Calculated properties

| Formula | Case | Theory | Remark | Result |
|---|---|---|---|---|
| TiN(111), with a full layer of NH in the places of the next N | surface N atom (bonded to 2 Ti; accepting an H bond from O; level with the adsorbate-free surface's top heavy atom) beside reacted O3 (split into HO2 (with H from the slab, on Ti) and O (on Ti)), coverage 1.08 per nm² | PBEsol ΔSCF on r²SCAN+rVV10 geometries | its lab check passed, but had no case like this; an idealized termination; other products may be lower | core-level N 1s binding energy (from the Fermi level, calibrated to one measured line) 395.57 eV; core-level N 1s binding-energy shift (relative to the substrate's own line) -1.86 eV |
| clean β-Si3N4(0001) surface | surface N atom (bonded to 2 Si, and to Si of the adsorbate; 0.1 Å below the adsorbate-free surface's top heavy atom) beside reacted SiMe2(NMe2)2 (split into C6H17N2Si (on N and Si) and H (on N)), surface concentration Γ = 0.67 nm⁻² | PBEsol ΔSCF on r²SCAN+rVV10 geometries | its lab check passed, but had no case like this; the surface is metastable, as it has a lower form; other products may be lower | core-level N 1s binding energy (from the vacuum level of the adsorbate-free surface, calibrated to one measured line) 403.31 eV; core-level N 1s binding-energy shift (relative to the substrate's own line) 0.50 eV |
| (001)-oriented monoclinic HfO2 after surface hydroxylation (7.6 × 10¹⁴ OH/cm² in bridging sites) | N atom (in C8H24N4Ta; bonded to 2 C and Ta, and to Hf of the surface; one of 2 alike) of the adsorbed product of the step O-H* + Ta(NMe2)5 → O-Ta(NMe2)4* + HNMe2, surface concentration Γ = 0.95 nm⁻² | PBEsol ΔSCF on r²SCAN+rVV10 geometries | its lab check passed, but had no case like this; the product may have lower forms | core-level N 1s binding energy (from the vacuum level of the adsorbate-free surface, calibrated to one measured line) 402.99 eV |